r2SCAN+rVV10 predicts that a single sulfur atom on the (100) face of iridium has a shortest adatom–Ir bond length at the global-minimum site of 2.39 Å, a height above the topmost atom of the clean surface at the most stable adsorption site of 1.45 Å, an atoms-in-molecules (AIM) charge at the lowest-energy site of -0.33 e and an absolute Hirshfeld spin moment of the adatom at its most stable site of 0.00 μ_B.